DFT results

When GaHgCdLiTe4 in I-4, #82 is calculated with r2SCAN meta-GGA, the hole effective mass (harmonic mean over directions) is 0.266 m_0 and the mixing energy relative to LiHg2GaTe4 and LiCd2GaTe4 in the I-42m structure is 0.919 meV per atom. When Ca2Li8AsP3 in Pm is calculated with DFT-LDA (remark: doubtful: it includes the strain energy of another functional's geometry), the mixing energy relative to CaLi4P2 and CaLi4As2 in the R-3m structure is 1.568 meV per atom. When SrAl2O4 (strontium aluminate) in C2, #5 is calculated with DFT (PBEsol), the G_VRH is 43.14 GPa, the aggregate Young's modulus Y (VRH) is 109.8 GPa, the ν_VRH is 0.272, the aggregate compressional wave velocity V_P is 6.237 km s⁻¹, the polycrystalline shear wave velocity is 3.489 km s⁻¹ and the Θ_D (elastic) is 482.5 K. We ran DFT-LDA on a (010)-oriented In3AsS3 surface in Cm, #8 (4.0 Å film) (remark: doubtful) and found that its ionisation energy is 5.9 eV. When Ca3Mn2O7 in Cmc21 is calculated with HLE16 (remark: not the ground state), the calculated energy separation between the highest filled and lowest empty states is 0.000 eV. When a neutral Pt antisite on the Pu site in Pt2Pu in Fd-3m, #227 (24-atom cell) is calculated with MS1, the electronic DOS in a window of about ±0.4 eV centered on the Fermi energy is 1.954 states/eV per atom, the spin polarisation of the electronic states near the Fermi level is 75.84 %, the M_tot per cell is 34.9 Bohr magnetons and the maximum local spin moment is 5.163 Bohr magnetons. We ran r²SCAN+SOC on ScRuSi in P-62m and found that its electronic DOS in a window of about ±0.4 eV centered on the Fermi energy is 0.248 states/eV per atom. When a neutral Ge-on-Si antisite (site 7 of 7) in GeSi13 in P1 (42-atom cell, Ge-rich) is calculated with DFT-LDA (remark: doubtful: it includes the strain energy of another functional's geometry), the formation energy is 0.0 eV.